First-principles data

When a neutral Ag-on-Se antisite (4-fold site) in Ba2Ag2Se3 in P-1 (28-atom cell, from the pure elements) is calculated with HSE (remark: doubtful: it includes the strain energy of another functional's geometry), the formation energy is 3.67 eV.
When Y4InSe3 in I4/mmm is calculated with r²SCAN, the lattice constant a is 5.891 Å, the lattice constant c is 11.79 Å, the density is 5.742 g/cm³, the mean distance to the nearest neighbour is 2.936 Å and the mean distance from Se to its 6 nearest neighbours is 2.943 Å.
We ran HISS on a neutral missing Co atom in Co₂In₃ in P3̄m1 (supercell of 30 atoms) and found that its density of states within about 0.4 eV of the Fermi level is 0.244 states/eV per atom, its spin polarisation near the Fermi level is -22.35 % and its largest spin moment on one atom is 1.926 μB.
We ran TM on Mo3VS6Se2 in P-6m2 (remark: doubtful: the moment doesn't fit the electron count, so bands are partly filled on this k-mesh) and found that its largest spin moment on one atom is 0.862 μB.
When a neutral missing Sn atom in K₂H₆SnO₆ in R3̄ (60-atom supercell, elemental reference states) is calculated with PET-OMat-S (machine-learned potential), the formation energy is 7.87 eV.
When Ti₄MoN₄(100) in I4/m (9.9 Å thick) is calculated with GGA-PBEsol, the work function is 3.10 eV.
When a neutral Te-on-Se antisite in Rb3NbSe3Te in R3m (32-atom cell) is calculated with HSE, the calculated widest gap near the Fermi level is 2.422 eV and the calculated gap between filled and empty levels is 2.422 eV.
When the (110) surface of RuPdAs in F-43m (6.1 Å film) is calculated with r²SCAN+SOC, the density of states within about 0.2 eV of the Fermi level is 0.775 states/eV per atom.
When S substituting for O (next to 1 Li) in LiYMo3O8 in P3m1 (1 in 24) is calculated with HSEsol, the calculated widest gap near the Fermi level is 2.533 eV and the calculated gap between filled and empty levels is 2.533 eV.
We ran LDA on In₂Se(001) in Cmcm (9.0 Å thick) (remark: doubtful: it includes the strain energy of another functional's geometry) and found that its surface energy is 0.38 J/m2.
We ran HSE on ScHf₂NiCu₂Al₃(010) in Amm2 (5.6 Å thick) and found that its calculated band gap is 0.00 eV.
When MgLa₂RhO₆(010) in P2₁/c (5.6 Å thick) is calculated with r²SCAN, the electron affinity is 4.73 eV.
When Si substituting for As in zircon-type ScAsO₄ (Si doping level: 16.7%) is calculated with GGA-PBEsol, the net spin moment of the cell is 1 μB and the largest spin moment on one atom is 0.153 μB.
When HfFeGe(001) in I4/mmm (13.1 Å thick) is calculated with optB86b-vdW, the net magnetic moment is 0.53 μB/atom.
When Mg2CdHg2Te5 in C222 is calculated with PET-MAD-S 1.6 (machine-learned potential), the formation energy is -0.63 eV/atom.
We ran TM on Mo substituting for Si in MgCu2SiS4 in Pmn21 (1 in 4) and found that its net spin moment of the cell is 2 μB and its largest spin moment on one atom is 1.416 μB.